Calculated properties

[r2SCAN meta-GGA] tetragonal Au15Cu30K14 (P4/mmm): atomic volume = 20 Å³ per atom
[r2SCAN+D4] rhombohedral GeSe(0001) (R-3m): surface energy γ = 0.1 J/m2